Q: What does PBEsol on HSE06 geometries give for the Mn(Si) defect in diamond cubic Si (charge +1, spin 1, about Td symmetry, nucleus: Si with 4 Si at 2.36 Å, 5.95 Å from the atom with the most spin, mean of 12 alike) (remark: may be spin-contaminated; the isotropic part lacks core polarization)?
A: The isotropic ²⁹Si hyperfine coupling a is 1.13 MHz and the axial ²⁹Si hyperfine coupling b (A∥ = a + 2b) is 0.84 MHz.

Task: estimate the r2SCAN on HSE06 geometries result for the Si(C) defect in 4H-SiC in #186 (4H polytype, charge +1, spin 1/2, on the quasi-cubic site of C, about C1 symmetry, nucleus: Si with 3 C at 1.87 to 1.88 Å and 1 Si at 2.16 Å, 2.16 Å from the atom with the most spin) (remark: the isotropic part lacks core polarization).
Answer: isotropic ²⁹Si hyperfine coupling a 10.9 MHz and axial ²⁹Si hyperfine coupling b (A∥ = a + 2b) 0.71 MHz

Q: What does DD-PBE0 on HSE06 geometries give for C(Si)-O(N) in β-Si3N4 (charge -2, spin 1/2, on the N site with 3 Si at a mean 1.74 Å, about C1 symmetry, nucleus: Si with 4 N at 1.74 to 1.76 Å, 2.92 Å from the atom with the most spin) (remark: the isotropic part lacks core polarization)?
A: The isotropic ²⁹Si hyperfine coupling a is -33.5 MHz and the axial ²⁹Si hyperfine coupling b (A∥ = a + 2b) is -2.78 MHz.

Task: estimate the HSE06 result for P(Si)-O(i) in alpha-quartz SiO2 (charge 0, spin 1/2, about C2 symmetry, nucleus: Si with 4 O at 1.61 to 1.62 Å, 3.2 Å from the atom with the most spin, mean of 2 alike) (remark: the isotropic part lacks core polarization).
Answer: isotropic ²⁹Si hyperfine coupling a 4.78 MHz and axial ²⁹Si hyperfine coupling b (A∥ = a + 2b) -0.45 MHz